Simulation summary

monoclinic Ag2Sr5 [C2/c] was studied in r2SCAN, where its Sr–Ag nearest-neighbor distance equals 3.25 Å.
Within r²SCAN+rVV10, triclinic CrGe2La6Se14 [P1] is found to have a Ge–Se nearest-neighbor distance of 2.32 Å, a Cr–Se nearest-neighbor distance of 2.62 Å and a La–Se nearest-neighbor distance of 2.94 Å.
tetragonal Fe2MoNi [I-4m2] was studied in r2SCAN, where its Fe–Ni nearest-neighbor distance equals 2.55 Å and its Mo–Fe nearest-neighbor distance equals 2.55 Å.
monoclinic La3Pd8Zn3 [C2/m] was studied in r2SCAN, where its Pd–Zn nearest-neighbor distance equals 2.53 Å and its La–Pd nearest-neighbor distance equals 3.00 Å.
orthorhombic CrFe5Ir6 [Immm] was studied in r2SCAN, where its Fe–Ir nearest-neighbor distance equals 2.59 Å and its Cr–Ir nearest-neighbor distance equals 2.63 Å.
Within r²SCAN+rVV10, orthorhombic CdCl4K2 [Pbam] is found to have a Cd–Cl nearest-neighbor distance of 2.54 Å and a K–Cl nearest-neighbor distance of 3.05 Å.
monoclinic As2PtS3Y6 [C2/m] was studied in r2SCAN, where its Y–S nearest-neighbor distance equals 2.80 Å, its Y–Pt nearest-neighbor distance equals 2.82 Å and its Y–As nearest-neighbor distance equals 2.83 Å.
Within r2SCAN, hexagonal AsCaPd [P6_3/mmc] is found to have a Pd–As nearest-neighbor distance of 2.44 Å and a Ca–Pd nearest-neighbor distance of 3.20 Å.
orthorhombic As4SiZn3 [Pmn2_1] was studied in r2SCAN, where its Si–As nearest-neighbor distance equals 2.35 Å and its Zn–As nearest-neighbor distance equals 2.42 Å.
monoclinic AuBiGe [C2] was studied in r²SCAN+rVV10, where its minimum Ge–Ge interatomic distance equals 2.48 Å, its Au–Ge nearest-neighbor distance equals 2.49 Å and its Ge–Bi nearest-neighbor distance equals 2.76 Å.
orthorhombic Fe3Pt13 [Amm2] was studied in r2SCAN, where its Fe–Pt nearest-neighbor distance equals 2.67 Å and its minimum Pt–Pt interatomic distance equals 2.68 Å.
Within r2SCAN, orthorhombic FPSr [Cmcm] is found to have a minimum P–P interatomic distance of 2.26 Å and a Sr–F nearest-neighbor distance of 2.48 Å.
Within r2SCAN, Sr6CdHf(BO3)6 [R-3] is found to have a B–O nearest-neighbor distance of 1.36 Å, a Hf–O nearest-neighbor distance of 2.06 Å, a Cd–O nearest-neighbor distance of 2.34 Å and a Sr–O nearest-neighbor distance of 2.48 Å.
Within r2SCAN, orthorhombic perovskite O3PuSr is found to have a Pu–O nearest-neighbor distance of 2.23 Å and a Sr–O nearest-neighbor distance of 2.51 Å.
Within r2SCAN, tetragonal BaGa3Zn [I4mm] is found to have a Zn–Ga nearest-neighbor distance of 2.63 Å and a Ba–Ga nearest-neighbor distance of 3.44 Å.
orthorhombic CaIn4MgNi2 [Amm2] was studied in r2SCAN, where its Ni–In nearest-neighbor distance equals 2.64 Å, its Mg–Ni nearest-neighbor distance equals 2.77 Å and its Ca–Ni nearest-neighbor distance equals 2.83 Å.
Within r²SCAN+rVV10, C13H13ClN4O [P-1] is found to have a H–N nearest-neighbor distance of 1.01 Å, a C–H nearest-neighbor distance of 1.08 Å, a C–O nearest-neighbor distance of 1.22 Å, a C–N nearest-neighbor distance of 1.31 Å, a minimum C–C interatomic distance of 1.39 Å and a C–Cl nearest-neighbor distance of 1.74 Å.
monoclinic Po2Se3 [C2/m] was studied in r²SCAN+rVV10, where its Po–Se nearest-neighbor distance equals 2.88 Å.
Within r2SCAN, hexagonal AlNi3Ta2 [P6_3/mmc] is found to have a minimum Ni–Ni interatomic distance of 2.37 Å, a Ni–Al nearest-neighbor distance of 2.41 Å and a Ta–Ni nearest-neighbor distance of 2.79 Å.
Within r2SCAN, cubic HoTl [Pm-3m] is found to have a Ho–Tl nearest-neighbor distance of 3.25 Å.
Within r²SCAN+rVV10, monoclinic Br4NaORu [C2/m] is found to have a Ru–O nearest-neighbor distance of 1.82 Å, a Ru–Br nearest-neighbor distance of 2.50 Å and a Na–Br nearest-neighbor distance of 3.05 Å.
Within r2SCAN, triclinic C4CoY3 [P-1] is found to have a minimum C–C interatomic distance of 1.35 Å, a Co–C nearest-neighbor distance of 1.79 Å and an Y–C nearest-neighbor distance of 2.40 Å.
Within r2SCAN, Hf2Pd2Cu2InAl [P-4m2] is found to have a Hf–Pd nearest-neighbor distance of 2.70 Å, a Pd–Al nearest-neighbor distance of 2.70 Å, a Hf–Cu nearest-neighbor distance of 2.71 Å and a Cu–In nearest-neighbor distance of 2.81 Å.
monoclinic La4PPtTe2 [P2/m] was studied in r²SCAN+rVV10, where its La–Pt nearest-neighbor distance equals 2.94 Å, its La–P nearest-neighbor distance equals 2.98 Å and its La–Te nearest-neighbor distance equals 3.25 Å.